Calculated properties

At the r2SCAN+rVV10 level, the point defect Mn(Ni) in L12 PtNi3 (sublattice concentration 1/24) shows a density of states within about 0.4 eV of the Fermi energy of 1.072 states/eV per atom, a spin polarisation in the vicinity of the Fermi level of -68.30 %, a M_tot per cell of 25.7 μ_B and a largest local magnetic moment (spin contribution) of 3.760 μ_B.
At the HSE03 level, a neutral Ca-on-Sc antisite in CaScPt2Al (I-4m2) (45-atom cell) shows a density of states within about 0.4 eV of the Fermi energy of 0.449 states/eV per atom.
At the DFT (PBEsol) level, HfFeAl5 (P4/mmm, no. 123) shows a density of states within about 0.4 eV of the Fermi energy of 0.406 states/eV per atom.
According to SCAN+rVV10, Co3Ag2 (P3m1) has a density of states within about 0.4 eV of the Fermi energy of 0.688 states/eV per atom, a spin polarisation in the vicinity of the Fermi level of -61.81 % and a largest local magnetic moment (spin contribution) of 2.029 μ_B.
At the v2-sregTM level, LaAl3Si (I4mm) shows a density of states within about 0.4 eV of the Fermi energy of 0.452 states/eV per atom.
At the TASK level, Ca2Pd3Sb4 (I4/mmm, no. 139) shows a density of states within about 0.4 eV of the Fermi energy of 0.345 states/eV per atom.
At the PBEsol+SOC level, V (Im-3m) shows a density of states within about 0.4 eV of the Fermi energy of 1.684 states/eV per atom.
At the r2SCAN meta-GGA level, V3FeMn2Ge2N2 (Fmm2, no. 42) shows a density of states within about 0.4 eV of the Fermi energy of 0.622 states/eV per atom, a spin polarisation in the vicinity of the Fermi level of -29.65 % and a largest local magnetic moment (spin contribution) of 2.966 μ_B.
According to DFT (PBEsol), a neutral Se vacancy (site 4 of 8) in a sheet of Zr2TaSnSe8 (36-atom cell) has a density of states within about 0.4 eV of the Fermi energy of 0.253 states/eV per atom.
According to HSE06+D3(BJ), the point defect S(Cl) in BaBi4O6Cl2 (I4/mmm, no. 139) (sublattice concentration 1/4) has a density of states within about 0.4 eV of the Fermi energy of 0.290 states/eV per atom.
According to DFT (PBEsol), the neutral point defect V(Hf) (site 1 of 7) in Hf7TaC6N2 (Cm, no. 8) (simulation box of 48 atoms) has a density of states within about 0.4 eV of the Fermi energy of 0.194 states/eV per atom.
At the DFT (PBEsol) level, the neutral point defect V(Hf) in HfCoAl5 (P4/mmm, no. 123) (simulation box of 28 atoms) shows a density of states within about 0.4 eV of the Fermi energy of 0.338 states/eV per atom.